Simulation summary

Within DFT (r2SCAN), B11 AuTi (at 600 K) is found to have a phonon frequency below which 50% of the heat is carried for a grain size of 100 nm of 62 cm^-1 and a phonon frequency below which 90% of the heat is carried for a grain size of 100 nm of 219 cm^-1. Within r2SCAN+rVV10, monoclinic BiSnBa2As (space group P21/m, No. 11) (at 300 K) is found to have a phonon frequency below which 50% of the heat is carried for a grain size of 100 nm of 26 cm^-1 and a phonon frequency below which 90% of the heat is carried for a grain size of 100 nm of 88 cm^-1. Within DFT (r2SCAN), cubic VRh3S4 (space group P-43m, No. 215) (at 300 K) is found to have a phonon frequency below which 50% of the heat is carried for a grain size of 100 nm of 47 cm^-1 and a phonon frequency below which 90% of the heat is carried for a grain size of 100 nm of 147 cm^-1. Within DFT (r2SCAN), magnesium metasilicate ilmenite (at 600 K) is found to have a phonon frequency below which 50% of the heat is carried for a grain size of 100 nm of 176 cm^-1 and a phonon frequency below which 90% of the heat is carried for a grain size of 100 nm of 464 cm^-1. Within r2SCAN+U, h-indium manganite (space group P63cm, No. 185) (at 300 K) is found to have a phonon frequency below which 50% of the heat is carried for a grain size of 100 nm of 82 cm^-1 and a phonon frequency below which 90% of the heat is carried for a grain size of 100 nm of 230 cm^-1. Within r2SCAN+U, GaCrWO6 (space group P42nm) (at 600 K) is found to have a phonon frequency below which 50% of the heat is carried for a grain size of 100 nm of 90 cm^-1 and a phonon frequency below which 90% of the heat is carried for a grain size of 100 nm of 272 cm^-1. trigonal TiCrAsO6 (space group P-31c, No. 163) (at 600 K) was studied in r2SCAN+U, where its phonon frequency below which 50% of the heat is carried for a grain size of 100 nm equals 111 cm^-1 and its phonon frequency below which 90% of the heat is carried for a grain size of 100 nm equals 290 cm^-1. tetragonal TiCu2Rb2S4 (space group P42/mcm, No. 132) (at 600 K) was studied in DFT (r2SCAN), where its phonon frequency below which 50% of the heat is carried for a grain size of 100 nm equals 46 cm^-1 and its phonon frequency below which 90% of the heat is carried for a grain size of 100 nm equals 121 cm^-1.